Formula  Symmetry  Theory  E_form [eV/atom]
LaNi2Pt3  Cmmm  optB88-vdW  -0.66